[HSE06 + one-dimensional multiphonon theory] alpha-quartz SiO2 (P3221), Re on Si's site, net spin 2 μB at charge +1 and 1 μB at charge 0 (remark: from an extrapolated curve; other routes probably dominate; such values missed their lab check badly, and real capture can be far faster): direct multiphonon-emission cross section for conduction-band electron capture at 300 K, q = +1 = 2.8e-22 cm², direct multiphonon-emission cross section for conduction-band electron capture at 150 K, q = +1 = 3.7e-23 cm², direct multiphonon-emission cross section for conduction-band electron capture at 450 K, q = +1 = 2.7e-21 cm², direct multiphonon electron capture coefficient at 300 K for the defect in charge state +1 = 4.7e-15 cm³/s, local Arrhenius activation energy of the electron-capture cross-section σ_n at about 300 K, trap charge +1 before capture = 0.12 eV
[ωB97M-V/SMD//B3LYP-D4 with no outer waters] [Ni(H₂O)₆]^2+ + C₃H₄N₂ <=> [Ni(C₃H₄N₂)(H₂O)₅]^2+ + H₂O (aqueous), ligand, in any protonation state: pyrazole (remark: this method missed its lab check; the method's mean absolute error on like measurements is 8.1 log units): binding constant expressed as log10 K at 25 °C = 3.5, Δ_rG⦵(25 °C) = -19.9 kJ mol⁻¹
[RPBE] Al-site Ru at the [11̄0] symmetric tilt Σ3 (112) grain boundary in CsCl-type NiAl, Γ = 1/0.80 atoms/nm² (remark: not checked against measurements; a lower, rearranged form isn't counted): Rice-Wang change in cleavage work per impurity atom (negative when embrittling), impurity at its minimum-energy site on either cleaved surface = 0.10 eV
[r²SCAN+rVV10] polar orthorhombic HfO₂ (space group Pca2₁), biaxial strain +2% in the (111) film plane, domain-wall-free polarization switching through the t-phase (remark: the tetragonal structure is no minimum here, so the path may pass by others): average volume per cation in the transition-state structure = 33.61 Å3, computed electronic band gap (at the transition state) = 5.21 eV
[LAK on r²SCAN geometries] amorphous In-Ga-O with In:Ga = 1:1, O atom (bonded to 2 In and 1 Ga at 1.91 to 2.12 Å), defect-free, melt-quenched sample 2 (remark: such values missed their lab check; a learned potential made the glass): oxygen-17 quadrupolar coupling C_Q = 5.43 MHz
[LC-ωPBE-D3(BJ)/SMD//B3LYP-D4 with no outer waters and a literature proton hydration energy] loss of one H⁺ and 3 H₂O from [Hg(H₂O)₆]²⁺ to give [Hg(OH)(H₂O)₂]⁺ in aqueous solution (remark: the same calculation in ωB97M-V/SMD missed its lab check; the method's mean absolute error on like measurements is 4.1 log units): −log₁₀ K_a (T = 25 °C) = -0.9
[DFT-r2SCAN] tetragonal SnO, complex of an O monovacancy and an O monovacancy, charge +2, atom: Sn with 2 O at 2.18 to 2.20 Å, 2.1 Å from the defect (remark: the vacancy's electrons may be shared out unevenly): Sn Bader charge q (ground state) = 0.69 e, Sn Bader charge variation ΔQ with respect to the perfect lattice = -0.63 e
[r²SCAN+rVV10] bare Mo(110), reaction OctPO3H2 → C8H18O3P* + H* (by O-H scission; OctPO3H2 = octylphosphonic acid), 1.54 nm² cell (remark: crowded by its periodic images): transition-state Bader charge of the reacting Mo atom = 0.16 e, transition-state Bader charge of the reacting H atom = 0.20 e
[r²SCAN+rVV10] amorphous Si₄₄O₆₆ (SiOₓ, x = 1.5), reaction Si-Si + NH3 → Si-NH2 + H-Si of one molecule with one Si-Si bond, at one 2.33 Å bond picked as typical, with the attacked Si bonded to 3 O and 1 Si, and the leaving Si to 1 O and 3 Si at angles of 104°, 108° and 114° to the bond, before the molecule comes (remark: the glass is a bond-switching model): net Bader charge of the silicon atom under attack = 2.25 e, atoms-in-molecules (AIM) net charge of the leaving silicon = 1.04 e
[HISS] near-interface V_O, a-Al₂O₃ on bixbyite In₂O₃(001), 0.1 Å into the amorphous Al2O3 from interface 1, total charge +2, reaction: H in the O vacancy + H on a nearby anion → the vacancy + H2 (remark: one path at one site in one model; an end point may not be fully relaxed; may include a change elsewhere in the stack; more than one step, with one saddle converged; the reactants have a lower arrangement; not checked against measurements): E_TS − E_IS = 0.18 eV
[harmonic transition-state theory on r²SCAN+rVV10//rev-vdW-DF2] breakdown of Ir(CH₂CHCH₂)₂ already adsorbed on iridium (211) into Ir(CH₂CHCH₂)* and CH₂CHCH₂* (remark: the same calculation in rev-vdW-DF2 missed its lab check on barriers): log10 of the forward rate constant in s⁻¹ at 200 °C = 11.1, log10 of the forward rate constant in s⁻¹ at 300 °C = 11.4, log10 of the forward rate constant in s⁻¹ at 400 °C = 11.6, log10 of the backward rate constant in site⁻¹ s⁻¹ at 300 °C and unit coverages = 4.5
[r²SCAN+rVV10] N₂ adsorbed on the bare (110) facet of W, undissociated, 0.88 molecules/nm²: closest bonding distance of adsorbate N to surface W = 2.06 Å, largest change in nitrogen-nitrogen bond length on adsorption = 0.242 Å
[rev-vdW-DF2//r²SCAN+rVV10] bare Co(0001), reaction Ru(C6H6)(chd) → Ru(chd)* + C6H6* (Ru(C6H6)(chd) = (benzene)(1,3-cyclohexadiene)ruthenium), 0.84 nm² cell (remark: r2SCAN+rVV10 missed its lab check on barriers; a higher saddle may lie on the way; crowded by its periodic images; the adsorbed molecule has a nearly broken bond; the saddle may be that of another motion): activation barrier relative to the adsorbed state = 0.56 eV
[LAK on r²SCAN geometries] InGaZnO₄ in the amorphous state, O atom (bonded to 2 In, 1 Ga and 1 Zn; to 1 In, 1 Ga and 1 Zn without the defect; 2.93 Å from the defect) at an O vacancy (charge 0; the missing O was bonded to 1 Ga and 2 Zn; nearest metals Ga at 1.5 Å, Zn at 1.5 Å, Zn at 2.2 Å, Ga at 3.2 Å and Ga at 3.6 Å) (remark: such values missed their lab check; a learned potential made the glass): oxygen-17 quadrupolar coupling C_Q = 2.09 MHz
[r²SCAN+rVV10//rev-vdW-DF2] Pt2Si (I4/mmm), (103) surface, outer planes as cut: Pt/Si/Pt/Pt at depths of 0.0/0.4/0.9/1.8 Å, axes: 4.0 × 4.0 × 6.0 Å (remark: not checked against measurements): surface energy σ = 2.15 J/m^2
[r²SCAN+rVV10] (2×1)-reconstructed Ge(100) surface with each dimer capped by one OH and one H and all OH on the same side of the row, band of the Ge-O stretch of O bonded to Ge and Hf (mixed with the Hf-O stretch of O bonded to Ge and Hf; the higher in wavenumber of 2 such; one mode per cell) at the reacting site after the step O-H* + Hf(NMe2)4 → O-Hf(NMe2)3* + HNMe2, A_cell = 1.3 nm² (remark: the product may have lower forms): mean bond length ⟨r⟩ of the stretching bonds = 1.773 Å, Cartesian IFC between the bonded atoms in the bond direction = 19.3 eV/Å², contrib. of named motion to band = 45 %
[DFT-r2SCAN] alpha-Al2O3 (R-3c), N on O's site next to a vacancy of O, charge -1, C1 symmetry, local vibrational mode: the only one (remark: its lab check passed, but had no case like this): isotopic shift in harmonic frequency on replacing the defect's ¹⁴N with ¹⁵N = -22.7 cm-1
[r²SCAN-D4//ωB97X-D3(BJ)] the gas-phase dissociation CHF2CN → CF2CN + H, parent molecule: difluoroacetonitrile (remark: not checked against measurements): 0 K bond dissociation energy = 3.75 eV
[transition-state theory with Eckart tunneling on r²SCAN-D4//ωB97X-D3(BJ)] the gas-phase reaction MoH2Cp2 + Si(OH)(NH2)3 → MoH(OSi(NH2)3)Cp2 + H2, second reactant: a molecular model of a silanol on nitride; surface modeled: silicon nitride (remark: not checked against measurements): log10 rate constant (cm3 molecule-1 s-1, 100 °C, high-P limit) = -41.4, log10 rate constant (cm3 molecule-1 s-1, 200 °C, high-P limit) = -35.9, log10 rate constant (cm3 molecule-1 s-1, 300 °C, high-P limit) = -32.4, log10 rate constant (cm3 molecule-1 s-1, 400 °C, high-P limit) = -29.8
[DFT-r2SCAN] amorphous In-Zn-O with In:Zn = 1:1, O atom (bonded to 4 In; 3.87 Å from the defect) at an O vacancy (charge 0; the missing O was bonded to 3 In; nearest metals In at 1.8 Å, In at 1.9 Å, In at 2.7 Å, Zn at 3.0 Å and Zn at 3.3 Å) (remark: such values missed their lab check; a learned potential made the glass): oxygen-17 quadrupolar coupling C_Q = 1.19 MHz, asymmetry η_Q of the quadrupole coupling tensor = 0.60
[B2GP-PLYP-D3(BJ)//ωB97X-D3(BJ)] gas-phase SnCl₃⁺ production via e⁻ + SnCl₃(NSi₂H₆) → SnCl₃⁺ + NSi₂H₆ + 2e⁻ (remark: not checked against measurements): thermodynamic threshold (T = 0 K) = 12.13 eV
[DFT (LDA)] anatase TiO2 with 1 Sc for Ti and 1 P for Ti in 8 formula units, lowest arrangement found, stress-free, space group Cm, the ideal anatase cell's axes a ≤ b (remark: the same calculation in PBEsol on the r2SCAN+rVV10 structure missed its lab check): high-frequency dielectric constant along a = 6.27, ion-clamped dielectric constant along b = 5.82, ε^∞_cc = 5.36
[B3LYP-D4/C-PCM with no outer waters] aqueous-phase [RuO₄], tetrahedral, S = 0: Ru–O_oxo distance = 1.680 Å
[DFT-PBEsol] trigonal Pt₂Al₃ (P3̄m1) (remark: not checked against measurements): specific Sharvin conductance, (0001) plane = 0.330 ×10¹⁵ S/m², specific Sharvin conductance, (101̄0) plane = 0.486 ×10¹⁵ S/m², specific Sharvin conductance, (112̄0) plane = 0.488 ×10¹⁵ S/m², specific Sharvin conductance, (101̄1) plane = 0.445 ×10¹⁵ S/m², ⟨G/A⟩ in the ballistic limit, averaged over all plane normals = 0.440 ×10¹⁵ S/m²